* AlC2NbTi2 (P3m1, #156), Mo atom occupying a Nb lattice site (6-fold site), 1 in 8: r2SCAN density of states within about 0.4 eV of the Fermi level 0.308 states/eV per atom
* Si8TaTi2Zr (Pmm2, #25), Sb atom occupying a Si lattice site (site 4 of 8), 12.5% Sb: r2SCAN density of states within about 0.4 eV of the Fermi level 0.441 states/eV per atom
* In7Pt3 (Im-3m, #229): LDA+SOC (remark: doubtful) density of states within about 0.4 eV of the Fermi level 0.304 states/eV per atom
* CSi4 (I-4m2, #119), Sb atom occupying a Si lattice site (site 5 of 5), 12.5% Sb: r2SCAN density of states within about 0.4 eV of the Fermi level 0.187 states/eV per atom
* Bi3SbV6 (R3m, #160): rev-vdW-DF2 density of states within about 0.4 eV of the Fermi level 0.930 states/eV per atom
* BrCY, ultrathin sheet: PBE+SOC density of states within about 0.4 eV of the Fermi level 0.257 states/eV per atom
* C4Ti2VZr (Pmmm, #47), Mn atom occupying a vanadium lattice site, 1 in 4: PBE density of states within about 0.4 eV of the Fermi level 0.304 states/eV per atom, spin polarisation near the Fermi level -4.05 %, net spin moment of the cell 2.251 μB, largest spin moment on one atom 2.303 μB
* GeSiW (I4mm, #107), As atom occupying a Ge lattice site, 1 in 9: PBE density of states within about 0.4 eV of the Fermi level 0.210 states/eV per atom
* Al2GeI2, P atom occupying a Ge lattice site in a sheet, 1 in 7: PBE density of states within about 0.4 eV of the Fermi level 0.216 states/eV per atom
* CN2Ti3 (P-3m1, #164), neutral B in an interstitial position, 24-atom cell: PBE density of states within about 0.4 eV of the Fermi level 0.338 states/eV per atom
* Al6Fe (Cmcm, #63): WC density of states within about 0.4 eV of the Fermi level 0.334 states/eV per atom
* ordered PdPtGe0.5Si1.5 (Pm, #6): PBE density of states within about 0.4 eV of the Fermi level 0.288 states/eV per atom
* Hf5C2N3 (C2/m), S substituting for N (site 2 of 2), 1 in 9: PBEsol density of states within about 0.4 eV of the Fermi level 0.238 states/eV per atom
* B2 IrAl (Pm-3m), neutral Al-on-Ir antisite, 32-atom cell: PBE (remark: doubtful) density of states within about 0.4 eV of the Fermi level 0.269 states/eV per atom
* CNZr2 (P-3m1, #164), neutral missing Zr atom (next to 6 C), 36-atom cell: PBEsol density of states within about 0.4 eV of the Fermi level 0.304 states/eV per atom
* MoS2Se2Ta (P3m1, #156), neutral S antisite on the Mo site, under -1.5% of biaxial strain in the (0001) plane, 24-atom cell: PBE+D3(BJ) (remark: doubtful) density of states within about 0.4 eV of the Fermi level 0.547 states/eV per atom
* CaCdZn (Ima2), Au substituting for Cd, 25% Au: PBE density of states within about 0.4 eV of the Fermi level 0.560 states/eV per atom
* BCMg (P-6m2, #187), Cl atom occupying a B lattice site, 8.33% Cl: PBEsol density of states within about 0.4 eV of the Fermi level 0.150 states/eV per atom
* HfN3Zr2 (P-6m2, #187), W atom occupying a Hf lattice site, 16.7% W: PBEsol density of states within about 0.4 eV of the Fermi level 0.276 states/eV per atom
* HfZrN2 (P2/m): LDA density of states within about 0.4 eV of the Fermi level 0.296 states/eV per atom
* Ag2Au (Cm, #8): PBEsol density of states within about 0.4 eV of the Fermi level 0.260 states/eV per atom
* Hf2S5SeTa (P3m1, #156): PBE+D3(BJ) density of states within about 0.4 eV of the Fermi level 0.246 states/eV per atom
* MgAl3B8 (P6/mmm), C substituting for B (site 2 of 2), 3.12% C: PBE+D3(BJ) (remark: doubtful: the cell isn't fully relaxed) density of states within about 0.4 eV of the Fermi level 0.107 states/eV per atom
* RhRu3 (P-6m2, #187), Au atom occupying a Ru lattice site (next to 12 Ru), under -0.5% of biaxial strain in the (0001) plane, 16.7% Au: PBE density of states within about 0.4 eV of the Fermi level 1.095 states/eV per atom
* BiN2STa (P-6m2, #187), neutral missing Bi atom, 30-atom cell: r2SCAN density of states within about 0.4 eV of the Fermi level 0.295 states/eV per atom
* ordered Ti3In0.5Al0.5C (P4/mmm, #123), neutral In interstitial, 30-atom cell: r2SCAN (remark: doubtful: the average over energy may be far from the value at the Fermi level itself, and can even change the other way) density of states within about 0.4 eV of the Fermi level 0.597 states/eV per atom
* C6Ta5Zr (P-3m1, #164), Se atom occupying a C lattice site (site 1 of 3), 1 in 24: PBEsol density of states within about 0.4 eV of the Fermi level 0.276 states/eV per atom
* Sn2Ge3Si7 (P3m1), Ga substituting for Si (site 5 of 7), 1 in 21: r2SCAN density of states within about 0.4 eV of the Fermi level 0.076 states/eV per atom
* Al2CNTi4 (P-3m1, #164), Sn atom occupying an Al lattice site, 1 in 8: PBEsol density of states within about 0.4 eV of the Fermi level 0.424 states/eV per atom
* Nb3S2Se6Sn, ultrathin sheet: GFN1-xTB (tight binding) density of states within about 0.4 eV of the Fermi level 0.908 states/eV per atom
* Cr2CuSe4 (I4_1/amd, #141), Zn atom occupying a Cu lattice site, 1 in 4: MS2 density of states within about 0.4 eV of the Fermi level 0.275 states/eV per atom, spin polarisation near the Fermi level 51.11 %, net spin moment of the cell 21.91 μB, largest spin moment on one atom 2.897 μB
* cubic Laves phase SrPd2 (Fd-3m), neutral Sr vacancy, 24-atom cell: PBE density of states within about 0.4 eV of the Fermi level 0.428 states/eV per atom